Crystal  Symmetry  System  Method  Remark  Result
antifluorite GeMg2  Fm-3m, No. 225  (111)-oriented surface, 7.4 Å thick layer  HSE06@PBE  -  VBM depth below vacuum 3.61 eV
BeGe2MgP4  I-4, No. 82  -  HSE06  -  heat of formation -0.31 eV/atom
Bi6S4Se2Te3  Cm, No. 8  -  HSE06+D3  -  volume per atom 29.5 Å³ per atom
O3SnSr  R-3c, No. 167  silicon substituting for tin (Si(Sn)), substituted fraction x = 1/8  PBEsol  -  substitutional energy -2.43 eV
La2NaO6Ru  P21/c, No. 14  magnesium substituting for sodium (Mg(Na)), substituted fraction x = 1/4  HISS  not the ground state; doubtful  calculated max. energy gap near E_F 2.319 eV
Ru2Ta3W  -  (101) thin film, parent-cubic {310} orientation, thickness of about 9 Å, with replacement of the outermost ruthenium by platinum  HSE06  -  work function Φ 4.67 eV
Ga2In2SSe3  P3m1, No. 156  neutral gallium monovacancy (V(Ga)) (site 2 of 4), pure-element reservoirs, 48-atom supercell  LDA  doubtful: it includes the strain energy of another functional's geometry  E_f 2.37 eV
Co4CuFeSe8  I-4m2, No. 119  neutral iron-on-cobalt antisite (Fe(Co)), simulation box of 28 atoms  PBEsol  not the ground state; doubtful  density of electronic states g(E) within roughly 0.4 eV on either side of the Fermi level 0.617 states/eV per atom; degree of spin polarisation around E_F -9.22 %; total magnetization of the cell 3.537 μ_B; largest single-site spin moment (m_max) 1.873 μ_B
Cu2PS4  I-42m, No. 121  -  HSE06  doubtful: it includes the strain energy of another functional's geometry  heat of formation -0.26 eV/atom
CdK2P2Rb2  R-3m, No. 166  (11-20)-oriented surface, 8.7 Å thick layer  HSE06  -  calculated E_g^dir 0.800 eV
MoTa3  P4/nmm, No. 129  neutral molybdenum monovacancy (V(Mo)), 32-atom simulation cell, Ta-rich chemical potentials  PET-OMat-S (machine-learned potential)  -  E_f 2.49 eV
NbSc2Si2  P4/mbm, No. 127  (101)-oriented surface, 13.0 Å thick layer  optPBE-vdW  doubtful: it includes the strain energy of another functional's geometry  surface formation energy 2.01 J m⁻²